r2SCAN+rVV10 predicts that the reaction [C2F3O2]* + MoCl5 → Cl* + [C2F3O2]MoCl4 at a full inhibitor layer of CF3COOH (bound by CF3COOH + OH* → C2O2F3* + H2O; 3.4 per nm²) on amorphous SiO2 surface with an OH density of 4.1 nm⁻² (1.45 nm² surface unit cell) (remark: one patch of a glass that a learned potential made; the slab has a lower form) has a reacting Mo-O distance at the transition state of 2.33 angstrom, a reacting Cl-Si distance at the transition state of 2.42 angstrom, a reacting Mo-Cl distance at the transition state of 2.43 angstrom and a reacting O-Si distance at the transition state of 2.00 angstrom.
r2SCAN+rVV10 gives the reaction [C5H9O2]* + Mo(CO)6 → [C5H9O2]Mo(CO)5* + CO at a full inhibitor layer of pivalic acid (bound by tBuCOOH + OH* → C5H9O2* + H2O; 3.6 per nm²) on amorphous Al2O3 surface with an OH density of 7.2 nm⁻² (1.11 nm² surface unit cell) (remark: one patch of a glass that a learned potential made; the slab has a lower form) a reacting Mo-O distance at the transition state of 3.26 angstrom and a reacting Mo-C distance at the transition state of 3.15 angstrom.